Simulation summary

With Boltzmann equation in r²SCAN, we obtain for C₂K₂Pd (P3̄m1) a proportion of κL due to wave-like phonon tunnelling at 300 K (Boltzmann equation, r2SCAN) of 4.00 %, a ratio of largest to smallest principal lattice thermal conductivity at 300 K from the phonon Boltzmann equation at the r²SCAN level of 7.39, a lowest principal lattice thermal conductivity at 300 K from the phonon Boltzmann equation with r2SCAN force constants of 2.10 W/m-K, a mean relative phonon linewidth at 300 K (r2SCAN) of 3.3 % and a directionally averaged lattice contribution to the thermal conductivity at 300 K (DFT, r2SCAN) of 6.57 W/m-K.